DFT results

| crystal | space group | case | method | remark | result |
|---|---|---|---|---|---|
| Au | No. 225 | Si on a lattice site (Si_Au) | r2SCAN + defect scattering theory | - | residual resistivity per atomic percent in the dilute limit 5.30 μΩ cm per at.% |
| TiSi2 | No. 63 | Si-on-Ti antisite defect (Si_Ti) | LAK + defect scattering theory | not checked against measurements | direction-averaged residual resistivity per atomic percent in the dilute limit 41.9 μΩ cm per at.% |
| PdAl | No. 198 | vacancy on the Pd sublattice (V_Pd) | r2SCAN + defect scattering theory | not checked against measurements | residual resistivity per atomic percent in the dilute limit 12.9 μΩ cm per at.% |
| Al3Sc | Pm-3m | interstitial N | RPBE + defect scattering theory | not checked against measurements | residual resistivity per atomic percent in the dilute limit 17.5 μΩ cm per at.% |